DFT results

compound & space group & system & theory & remark & energy of substitution [eV] \\
\hline
Rh2AgSe4 & I41/amd & Te substituting for Se, 1 in 16 & HSE06 & - & 0.1 \\
tetragonal InTe & I4/mcm & Nb substituting for In (10-fold site), 1 in 16 & TM & doubtful: it includes the strain energy of another functional's geometry & 2.2 \\
LiNbO3-type SnZnO$_{3}$ & - & sodium dopant on a tin site (Na$_{Sn}$), 1/8 substitution & r2SCAN+rVV10 & doubtful: it includes the strain energy of another functional's geometry & 6.5 \\
Zr$_{3}$GeO$_{8}$ & I$\bar{4}$2m, tetragonal & chromium dopant on a germanium site (Cr$_{Ge}$), 1/4 substitution & HSE06 & - & 0.0 \\
BiBa$_{3}$O & R$\bar{3}$m, rhombohedral & antimony dopant on a bismuth site (Sb$_{Bi}$), 1/7 substitution & r2SCAN & - & -0.3 \\
InAgZr$_{6}$ & Pm$\bar{3}$, cubic & gallium dopant on an indium site (Ga$_{In}$), 1/4 substitution & r2SCAN & - & -0.2 \\
NbCu$_{3}$S$_{3}$Se & R3m, rhombohedral & phosphorus dopant on a selenium site (P$_{Se}$), 1/4 substitution & r2SCAN+D3(BJ)+SOC & - & 1.7 \\
Pt3S2Se2Te2 & P3m1 & As substituting for Se (site 1 of 2), 1 in 8 & rev-vdW-DF2 & - & 0.2 \\
GaAg$_{2}$MgF$_{7}$ weberite & - & oxygen dopant on a fluorine site (O$_{F}$) (next to 1 Ga), 1/28 substitution & SevenNet-0 (machine-learned potential) & - & 2.2 \\
Pd5CuAs & P4/mmm & Al substituting for As, 1 in 4 & PBEsol & - & -0.3 \\
Pd$_{2}$RuTa & P4/mmm, tetragonal & zirconium dopant on a tantalum site (Zr$_{Ta}$), 1/8 substitution & r2SCAN & - & -0.8 \\
ordered Ta$_{0.75}$Nb$_{1.25}$C & P3m1, trigonal & hafnium dopant on a tantalum site (Hf$_{Ta}$) (site 1 of 3), 1/12 substitution & r2SCAN & - & -0.1 \\